First-principles data

We ran DFT-HSE06 on cubic CmPt2 (space group Fd-3m, no. 227) (at 12 GPa) and found that its V/N is 17.9 Å^3/atom. We ran DFT-r2SCAN on rhombohedral Cd2Sn2ZnSe5 (space group R3m, no. 160) (at 1.5 GPa) and found that its density of states within about 0.2 eV of the Fermi energy is 0.076 states/eV per atom. We ran DFT-PBEsol on monoclinic BaGeAs2O8 (space group C2/m, no. 12) and found that its median optical transition energy is 9.476 eV. When monoclinic Al6Te7Se (space group Pm, no. 6) is calculated with r2SCAN+D3(BJ), the V/N is 26.5 Å^3/atom.